{"formula": "PbBe7S5Se3", "sg": "P3m1", "xc": "DFT (PBEsol)", "formation energy [eV per atom]": -0.83}
{"formula": "3R-molybdenum diselenide", "case": "+0.75% [11-20] uniaxial strain", "measured": "unstrained MoSe2 (P63/mmc): smallest direct gap = 1.42 eV (bulk)", "xc": "HSE06+D3(BJ)", "theoretical smallest direct gap [eV]": 1.880}
{"formula": "Ag2Rh5", "sg": "I4/mmm", "xc": "PET-MAD-S 1.6 (machine-learned potential)", "elastic constant C44 [GPa]": 92.91, "Poisson's ratio (Hill average)": 0.287, "longitudinal speed of sound in a polycrystal [km/s]": 4.988, "transverse speed of sound in a polycrystal [km/s]": 2.728, "elastic Debye temperature [K]": 369.8}
{"formula": "LiIn2AlCl6", "sg": "Fm-3m", "xc": "LDA (VWN)", "hole mass (harmonic mean over directions) [m_e]": 0.847}
{"formula": "Cs2HgClBr3", "sg": "Immm", "case": "-1% biaxial strain parallel to (100)", "xc": "r2SCAN meta-GGA", "lattice constant a [Å]": 5.567, "lattice constant b [Å]": 5.558, "lattice constant c [Å]": 17.38, "density [g/cm³]": 4.580, "mean distance to the nearest neighbour [Å]": 2.995, "shortest distance from Cl to its first shell of neighbours [Å]": 2.784}
{"formula": "Al4BP5", "sg": "R3m", "xc": "SevenNet-0 (machine-learned potential)", "remark": "without LO-TO splitting", "highest zone-center phonon frequency [cm⁻¹]": 600}
{"formula": "Cu2SbPS8", "sg": "C2", "xc": "rVV10", "theoretical band gap [eV]": 0.57}
{"formula": "Cs2SrCaI2Br4", "sg": "I4/mmm", "xc": "HSE06 hybrid DFT", "formation energy [eV per atom]": -2.09}
{"formula": "Mo3SiGe5", "sg": "C2", "xc": "HISS", "energy of mixing from MoSi2 and MoGe2 in the P6222 structure [meV/atom]": 14.48}
{"formula": "NiAs-type scandium monotelluride", "sg": "P6_3/mmc", "xc": "PET-OMAD-S (machine-learned potential)", "volume [Å³ per atom]": 24.5}
{"formula": "Sr2SbH", "sg": "P4/nmm", "xc": "r2SCAN meta-GGA", "mean electron effective mass [electron masses]": 0.52}
{"formula": "HgZn5S3Se3", "sg": "P3m1", "xc": "PBEsol+U", "hole mass (harmonic mean over directions) [m_e]": 0.377}
{"formula": "AgPN2", "sg": "I-42d", "case": "under an applied pressure of 8 GPa", "xc": "r2SCAN meta-GGA", "theoretical smallest direct gap [eV]": 3.272}
{"formula": "LuTi2Ga4", "sg": "I4/mmm", "case": "+1.2% uniaxial strain along [001]", "xc": "rMS-RPBEl", "theoretical band gap [eV]": 0.00}
{"formula": "Ga2Al4P3Sb3", "sg": "P-4m2", "xc": "M06-2X", "theoretical band gap [eV]": 3.30}
{"formula": "Ti2NbCo6Ga3", "sg": "Immm", "xc": "r2SCAN meta-GGA", "theoretical band gap [eV]": 0.00}
{"formula": "Ca2BaTe3", "sg": "P-3m1", "xc": "PET-OMAD-S (machine-learned potential)", "bulk modulus [GPa]": 35}
{"formula": "A15 V3Sn", "case": "+0.5% biaxial strain parallel to (001)", "xc": "HSE06 hybrid DFT", "remark": "without LO-TO splitting", "highest zone-center phonon frequency [cm⁻¹]": 267}
{"formula": "Zn5Se4Te", "sg": "R3m", "xc": "DFT-LDA", "volume [Å³ per atom]": 22.7}
{"formula": "ScGa2AlN4", "sg": "R-3m", "case": "fixed ScIn2AlN4 cell", "xc": "DFT (PBEsol)", "theoretical smallest direct gap [eV]": 1.752}
{"formula": "CuAlTe2", "sg": "I-42d", "case": "+3% biaxial strain in the (100) plane, other dimensions held", "xc": "MACE-MPA-0+D3(BJ) (machine-learned potential)", "lowest optical phonon at the zone centre (negative if imaginary) [cm⁻¹]": 58.48}
{"formula": "Ti2TaW5", "sg": "C2/m", "case": "biaxially strained by +4.5% in the (001) plane, cell otherwise fixed", "xc": "PET-OMAD-S (machine-learned potential)", "lowest optical phonon at the zone centre (negative if imaginary) [cm⁻¹]": 104.5}
{"formula": "MoAgZn2", "sg": "P4/mmm", "xc": "DFT (PBEsol)", "volume [Å³ per atom]": 14.7}
{"formula": "CaCdCu", "sg": "P4/nmm", "xc": "TM", "density of states within about 0.2 eV of the Fermi level [states/eV per atom]": 0.526}